DFT results

AlIn₇As₈ (No. 216) by DD-r²SCANH with spin-orbit coupling -> calculated band gap 0.66 eV
AlTa₃C₂ MAX phase (202̄1) surface by r²SCAN -> surface energy 2.47 J/m²
GdNiSb2 (P4/nmm), (102) surface by r²SCAN -> surface energy 0.90 J/m²
BiAuCa (No. 216) by HSE06 with spin-orbit coupling -> calculated band gap 0.00 eV
BiSrO₃ (No. 146) by r²SCAN -> density 6.96 g/cm³, energy above competing phases 38 meV/atom, cohesive energy 4.45 eV/atom
Nb₅Se₂S₂ (No. 12) by r²SCAN+rVV10, for its lowest face -> surface energy 0.99 J/m², work function 3.64 eV
spinel cadmium thioindate (311) surface by r²SCAN -> surface energy 0.54 J/m²
AlCo₂Fe₂ (No. 139), elements: metals by r²SCAN -> energy of the cheapest swap of two unlike atoms -0.06 eV
NbZrB₃ (No. 63) by r²SCAN -> shear modulus 222 GPa, Young's modulus 516 GPa
BiIn31N32 (Pm-3m) by r²SCANh -> net moment 0.00 μB per atom
Zr5N2 (C2/c), (71-1) surface by PBEsol -> work function 3.26 eV
GaIn₇P₈ (No. 216), carbon interstitial (Cᵢ) by the study of a defect (r²SCAN+rVV10, against HSE06's band edges) -> defect's formation energy in mid-gap, under the growth that favours it 4.35 eV, interstitial's formation energy in mid-gap, from its element 4.35 eV